First-principles data

[PBEsol on r2SCAN geometries] cubic BP (space group F4̄3m), shear displacement of 1/2[11̄0] across the (111) slip plane, on the shuffle plane (remark: not checked against measurements): γ_usf, relaxed parallel as well as perpendicular to the slip plane = 3275 mJ/m²
[r2SCAN+rVV10] hydroxylated ZnO (wurtzite) (0001), 5.6 bridging OH/nm^2, reaction O-ZnEt* + O3 → O-Zn(CH2CH2-OOOH)* (oxidant's insertion; following O-H* + ZnEt2 → O-ZnEt* + C2H6; the grafted Zn is bonded to one O and one OH of the surface), surface supercell of 1.08 nm² (remark: the polar slab has an unscreened field): difference in zero-point energy between the transition state and the separated reactants = -0.12 eV, zero-point energy correction to the reaction energy from the separated reactants to the product = 0.14 eV
[r2SCAN+rVV10] SiH₄ adsorbate on a clean amorphous InGaZnO₄ substrate, coverage 0.86 × 10¹⁴ cm⁻², molecular state (remark: one small patch, and a learned potential made the glass; at best metastable, as a reacted form is lower in r2SCAN+rVV10): net Bader charge of the adsorbate = 0.09 e, shift in the local vacuum level above the surface upon adsorption = -0.46 eV
[RPBE on rescaled PBEsol geometries] Cu (space group Fm-3m), (335) surface, unreconstructed, vicinal to (111) (remark: not checked against measurements): surface energy = 1.23 J/m^2 [observed: Cu (Fm-3m): mean surface energy = 1.65 J/m²]
[HSE06 ΔSCF on r2SCAN geometries] non-crystalline Ga₂O₃, Ga atom (neighbours O at 1.81, 1.85, 1.88 and 1.89 Å; nearest metal Ga at 3.00 Å; 2.45 Å from the defect) at an O vacancy (charge +2; the missing O was bonded to 2 Ga; nearest metals Ga at 2.4 Å, Ga at 2.7 Å, Ga at 3.0 Å, Ga at 3.3 Å and Ga at 3.5 Å) (remark: not checked against measurements; a learned potential made the glass; without the cell's charged background, about 0.2 eV higher per unit of positive charge): EB(Ga 2p) − ⟨EB(Ga 2p, defect-free film)⟩ = 0.79 eV
[scalar-relativistic r2SCAN] isolated system of one neutral titanium atom and one neutral molybdenum atom, lowest-energy state found, classical scattering from the repulsive branch, Ti incident on Mo at rest, as a function of laboratory energy (remark: not checked against measurements): nuclear stopping power per unit atomic number density at 150 eV = 241 eV Å², nuclear stopping power per unit atomic number density at 450 eV = 471 eV Å², nuclear stopping power per unit atomic number density at 1499 eV = 883 eV Å², nuclear stopping power per unit atomic number density at 4497 eV = 1330 eV Å²
[ωB97M-V/C-PCM//B3LYP-D4] cleavage of the Si–Ge bond by aqueous HF₂⁻ in the Si(GeH₃)₃-GeH₃ cluster model of SiGe, extra explicit waters: 3, etchant: 1 M, mechanism: associative (remark: this method missed its lab check; ωB97M-V's barriers for Ge and SiGe are far above those from measured etch rates): Gibbs free energy barrier at 25 °C (largest rise from the reactants or any preceding minimum) = 100.1 kJ/mol, common logarithm of the transition-state theory (TST) rate per bond per second in 1 molar etchant at 25 °C = -4.7
[RPBE//rev-vdW-DF2] star-C4 adsorbed on Al/Ir-terminated IrAl(110), star-C4: three bare carbon atoms around a fourth (remark: the same calculation in rev-vdW-DF2 missed its lab check): ΔEf [CH₄(g)/H₂(g) reference] = 10.38 eV
[r2SCAN + a Boltzmann size-effect model] fluorite-type Ga₂Au, (111) single crystal, transport along [101̄], fully diffuse surface scattering (p = 0) (remark: not checked against measurements; its bulk resistivity comes from a calculation that missed its lab check): 295 K resistivity of a square nanowire, 5 nm × 5 nm cross-section = 33.3 μΩ cm, 295 K resistivity of a square nanowire, 10 nm × 10 nm cross-section = 21.5 μΩ cm, 295 K resistivity of a square nanowire, 20 nm × 20 nm cross-section = 15.6 μΩ cm
[HSE06 on r2SCAN geometries] a-InGaZnO (In:Ga:Zn = 1:3:6), Zn atom (bonded to 3 O; to 4 O without the defect; 2.49 Å from the defect) at an O vacancy holding two H (charge +2; as one H on metal and a hydroxyl; the missing O was bonded to 1 In, 1 Ga and 1 Zn; nearest metals Ga at 2.1 Å, Zn at 2.5 Å, In at 2.7 Å, Zn at 3.3 Å and Ga at 3.5 Å) (remark: such values missed their lab check; a learned potential made the glass): C_Q(⁶⁷Zn) = 48.9 MHz
[scalar-relativistic r2SCAN] isolated system of one neutral cadmium atom and one neutral rhenium atom, most stable electronic state found: HOMO energy at 0.9 Å = -4.83 eV, HOMO energy at 1 Å = -5.01 eV, HOMO energy at 1.1 Å = -5.14 eV, HOMO energy at 1.2 Å = -5.10 eV, HOMO energy at 1.3 Å = -4.97 eV, HOMO energy at 1.4 Å = -4.41 eV
[ωB97M-V//ωB97X-D3(BJ)] the gas-phase dissociation GaMe(vinyl)⁻ → Ga(vinyl)⁻ + CH3 (remark: not checked against measurements): ΔE of dissociation at 0 K = 2.51 eV